DFT results

We ran r²SCAN+rVV10 on a Hf atom (bonded to 4 Cl, and to 3 O of the surface) of intact adsorbed HfCl4 on hydroxylated MgO(111) surface with 13.1 bridging OH groups per nm² (coverage = 1.09/nm2) and found that its shortest bond length Hf-Cl is 2.44 Å, its longest bond length Hf-Cl is 2.52 Å, its shortest bond length Hf-O (to the surface) is 2.21 Å, its longest bond length Hf-O (to the surface) is 2.27 Å and its height above the adsorbate-free surface's top heavy atom is 1.8 Å.